Simulation summary

At the PBE level, a (010) slab of VW2Si6 (space group Immm) (7.8 Å thin film) (remark: doubtful: it includes the strain energy of another functional's geometry) shows a specific surface energy of 2.40 J m⁻².

At the PBEsol level, a (0001) slab of hcp silver (space group P63/mmc) (11.8 Å thin film) shows a specific surface energy of 0.98 J m⁻². When Ag (Fm-3m) is measured, the mean surface energy is 1.14 J/m².

At the PBEsol level, the (11-20) surface of Co2NiSi6 (space group P-3m1) (5.6 Å film) shows a specific surface energy of 1.91 J m⁻².

At the PBEsol level, the (100) surface of NbReSi4 (space group C2/m) (4.0 Å film) (remark: doubtful: it includes the strain energy of another functional's geometry) shows a specific surface energy of 2.42 J m⁻².